Calculated properties

DFT (r2SCAN) gives FrAlO2 in Fd-3m an ε_s of 10.6.
r2SCAN+D3(BJ) predicts that AlLiTe2O8 in #12 has an ε_s of 9.0.
DFT-PBEsol gives AuK3C4N4 in #161 an ε_s of 6.2.
DFT (r2SCAN) gives Ba4N2HBr in R-3m (-0.75% biaxial strain in the (0001) plane) an ε_s of 50.2.
DFT-PBEsol gives rhombohedral LaGaO3 in R-3c (+2.4% uniaxial strain along [1-100]) an ε_s of 35.2. Experimentally, unstrained LaGaO3 (orthorhombic, Pnma) has a static permittivity of 25 (at 1 MHz).
DFT-PBEsol predicts that Rb2SnCd2Te4 in C2/m has an ε_s of 23.4.
DFT (r2SCAN) predicts that BeRbCl3 in #36 (+0.8% uniaxial strain along [001]) has an ε_s of 5.3.
DFT-PBEsol gives Zn4TaNbN6 in Cm an ε_s of 13.6.
DFT-PBEsol gives Ba4SSe3 in #47 an ε_s of 14.4.
DFT-PBEsol gives La2MgSiO6 in #87 an ε_s of 25.3.
r2SCAN+D4 gives CdBaS2O8 in #148 an ε_s of 7.9.
DFT-PBEsol predicts that PtLi2O3 in #12 (at 10 GPa) has an ε_s of 13.5.
DFT-PBEsol predicts that K5H4Cl in Immm has an ε_s of 9.1.
DFT (r2SCAN) predicts that Al4SrS7 in #15 has an ε_s of 9.0.
DFT-PBEsol gives AgCs2As in #63 (+3% biaxial strain in the (001) plane) (remark: doubtful) an ε_s of 13.5.
DFT-PBEsol predicts that AlGa2In3P6 in #21 (remark: doubtful) has an ε_s of 13.1.
DFT-PBEsol predicts that Na2SeI4 in I4/mmm has an ε_s of 18.5.
r2SCAN+D3(BJ)-ATM gives ScAsO3 in #160 an ε_s of 9.2.
DFT-PBEsol predicts that Sc2SrO4 in #11 has an ε_s of 16.2.
DFT-PBEsol predicts that Ti2HfSiC4 in #156 (remark: doubtful) has an ε_s of 27.2.
DFT-PBEsol predicts that MgSiO3 post-perovskite (+2% uniaxial strain along [010]) has an ε_s of 15.3. Experiment gives unstrained MgSiO3 (phase not stated) a static permittivity of 6 (ceramic, at 1 MHz).
DFT-PBEsol gives Al3GaN4 in #160 (on the lattice of InAl3N4) an ε_s of 10.1.
r2SCAN+D3(BJ) predicts that PbFCl-type LaSeF in #129 has an ε_s of 16.8.
DFT-PBEsol predicts that CaB2HfO6 in #167 has an ε_s of 11.2.
DFT (r2SCAN) gives ScAsS2 in #1 an ε_s of 12.3.
DFT (r2SCAN) gives YCa2SbO6 in R3 an ε_s of 13.7.
DFT-PBEsol predicts that WLiNa2O3F3 in #146 has an ε_s of 7.7.
DFT (r2SCAN) gives ScAlO3 in P21/m (-1.5% biaxial strain in the (100) plane) an ε_s of 9.5.
DFT-PBEsol gives InYSe2S in #9 (remark: doubtful) an ε_s of 20.9.
DFT-PBEsol predicts that SnC2N4 in #224 has an ε_s of 5.1.
DFT (r2SCAN) predicts that BaB2PbO6 in R-3 (+1% biaxial strain in the (10-10) plane) has an ε_s of 12.5.
DFT (r2SCAN) predicts that CsC in P-62m has an ε_s of 9.7.